{"compound": "WP5O15", "space_group": "P21/m, No. 11", "method": "r²SCAN+U+rVV10", "VB effective density of states at 300 K [cm⁻³]": 1.4e+21, "splitting between the top valence band and the next same-spin band [eV]": 0.00}
{"compound": "CoPa2S6", "space_group": "P21/c", "method": "r2SCAN", "VB effective density of states at 300 K [cm⁻³]": 9.6e+19, "splitting between the top valence band and the next same-spin band [eV]": 0.00, "absolute energy difference between the majority- and minority-spin VBMs [eV]": 0.05}
{"compound": "Ni2ScSbO6", "space_group": "R3", "method": "r²SCAN+U", "VB effective density of states at 300 K [cm⁻³]": 1.5e+21, "splitting between the top valence band and the next same-spin band [eV]": 0.00, "absolute energy difference between the majority- and minority-spin VBMs [eV]": 0.06}
{"compound": "Cu3F8", "space_group": "P21/c, No. 14", "method": "r2SCAN", "VB effective density of states at 300 K [cm⁻³]": 1.8e+21, "splitting between the top valence band and the next same-spin band [eV]": 0.00, "absolute energy difference between the majority- and minority-spin VBMs [eV]": 0.23}